First-principles data

formula	space group	case	observed	method	remark	result
Zr₃₆Ge₁₇BiN₁₈	P-6m2	-	-	r²SCAN	-	bulk modulus 165 GPa
MoCoB	Pnma	-	-	r²SCAN	-	formation energy -0.38 eV per atom
Ca₄SnN₄	P-1	-	-	HSE	-	energy of the cheapest swap of two unlike atoms 2.00 eV
cinnabar (HgS)	P3221	-	-	an optimally tuned hybrid (PBE-based)	-	tuned share of exact exchange at short range 23.4 %; spread of the Wannier function that it's tuned on 3.16 Å²
NaAsTeO₆	P-31c	-	-	r²SCAN	-	shear modulus 42 GPa; Young's modulus 106 GPa
melilite-type Ba₂MnSi₂O₇ (101)	-	-	-	r²SCAN	-	ionization energy 3.70 eV
Sc4V23GaGe24	C2	(010) surface	-	r²SCAN	-	surface energy 1.58 J/m²
HgZr(AsO₄)₂	C2/m	-	-	r2SCAN+rVV10	-	magnetic moment 0.00 μB per atom
ScRh₃Si₂	P6/mmm	-	-	r²SCAN	-	shear modulus 108 GPa; Young's modulus 273 GPa
Ag₂CdSiTe₄	I-42m	-	-	DD-RSH-CAM	-	calculated band gap by DD-RSH-CAM 1.32 eV
Ge₄Te₃S	P2/c	-	-	r2SCAN+rVV10	-	density 5.70 g/cm³; cohesive energy 3.40 eV/atom
Bi₆WO₁₂ (0001)	R-3	-	-	r²SCAN	perhaps lowered by a distortion	surface energy 0.38 J/m²
In₇AlP₈	F-43m	-	-	r2SCAN+rVV10	-	formation energy -0.39 eV per atom
Hf₅ZnSb₃	P6₃/mcm	-	-	r²SCAN	-	elongation of the equilibrium shape 1.19; flatness of the equilibrium shape 1; share of the equilibrium shape on its main form of face 55 %; mean surface energy of the equilibrium shape 1.32 J/m²; formation energy of a 5 nm particle -0.351 eV per atom; sphericity of the equilibrium shape 0.93
hexagonal YGaO3	P63cm	-	-	r2SCAN+rVV10	-	magnetic moment 0.00 μB per atom
TbIG	Ia-3d	-	density 6.53 g/cm³ (garnet)	r2SCAN+U	-	density 6.58 g/cm³; energy above competing phases -2 meV/atom